Computed values

Crystal & Symmetry & System & Method & Remark & Result \\
\hline
P21/m TaSe3(10-1) on R-3m RbLuO2(0001) & - & - & r²SCAN+rVV10 & this method failed a lab check: work of separation & work of separation (WoS) 0.477 J/m² \\
body-centered cubic Li(100)/cubic MgAg(100) & - & - & r²SCAN+rVV10 & - & work of separation (WoS) 1.75 J/m²; minimum atom–atom distance between film and substrate 2.65 Å; contact potential across the interface -1.20 eV \\
hexagonal ScAl3C3(0001)/hexagonal InGaO3(0001) & - & - & r²SCAN+rVV10 & - & work of separation (WoS) 3.02 J/m²; minimum atom–atom distance between film and substrate 2.03 Å; interface dipole (ID) -2.53 eV \\
Pm-3m BaZrO3(100) on P-4m2 InGaP2(100) [zincblende (110)] & - & - & r²SCAN+rVV10 & - & work of separation (WoS) 0.758 J/m²; minimum atom–atom distance between film and substrate 2.20 Å; interface dipole (ID) -1.28 eV \\
β-AlGaO3/β-Al0.75In0.5Ga0.75O3 on β-Ga2O3(001) & - & - & a dielectric-dependent hybrid + SOC & - & conduction-band edge of β-Al0.75In0.5Ga0.75O3 above that of β-AlGaO3 -0.813 eV; calculated bandgap of β-AlGaO3 6.04 eV; calculated bandgap of β-Al0.75In0.5Ga0.75O3 4.99 eV \\
junction between Si and Si1−xGex (x = 0.53125), (001) orientation, at the in-plane lattice constant of Si0.75Ge0.25 & - & - & HSE06 + SOC & - & conduction-band edge of Si0.46875Ge0.53125 above that of Si 0.344 eV; valence-band edge of Si above that of Si0.46875Ge0.53125 -0.426 eV; calculated bandgap of Si 0.961 eV; calculated bandgap of Si0.46875Ge0.53125 0.879 eV \\
orthorhombic NiSi(001)/tetragonal Sr2ZnN2(001) & - & - & r²SCAN+rVV10 & - & minimum atom–atom distance between film and substrate 1.73 Å; interface dipole (ID) 3.31 eV \\
fcc Cu(111)/InSe(0001) [P-6m2] stack & - & - & r²SCAN+rVV10 with HSE06 band edges & this method failed a lab check: a barrier's change between two metals on one substrate & φ_Bn -0.118 eV; φ_Bp 1.22 eV \\
face-centered cubic Pd(110)/hexagonal InGaO3(11-20), lattice match 2 & - & - & r²SCAN+rVV10 & - & minimum atom–atom distance between film and substrate 2.13 Å; interface dipole (ID) 0.252 eV \\
cubic Ca(110)/cubic SiGe(110) & - & - & r²SCAN+rVV10 & this method failed a lab check: work of separation & work of separation (WoS) 2.72 J/m² \\
rhombohedral RbLuO2(10-14)/rhombohedral BaGeF6(10-10) & - & - & r²SCAN+rVV10 & - & work of separation (WoS) 0.579 J/m²; minimum atom–atom distance between film and substrate 2.34 Å; interface dipole (ID) -0.649 eV \\
half-Heusler ThNiSn(110) grown on cubic InP(110) & - & - & r²SCAN+rVV10 with HSE06 band edges & - & valence-band edge of ThNiSn above that of InP 0.691 eV; conduction-band edge of ThNiSn above that of InP -0.458 eV \\
cubic NaF(100)/cubic RbHgF3(100) & - & - & r²SCAN+rVV10 & - & work of separation (WoS) 0.760 J/m²; minimum atom–atom distance between film and substrate 2.37 Å; interface dipole (ID) -0.359 eV \\
Ga2Ca2Se2S3 & Pbca, no. 61 & (111) surface plane & r²SCAN & - & γ_surf 0.4 J/m² \\
low-BaSi2O5(100) grown on monoclinic Y2SiO5(11-1) & - & - & r²SCAN+rVV10 with HSE06 band edges & - & valence-band edge of BaSi2O5 above that of Y2SiO5 -1.25 eV; conduction-band edge of BaSi2O5 above that of Y2SiO5 -1.13 eV \\
YSb on Si(111) & - & - & r²SCAN with HSE06 band edges & this method failed a lab check: a barrier's change between two nitrides or other such compounds on Si or Ge & φ_Bn 0.455 eV; φ_Bp 0.664 eV \\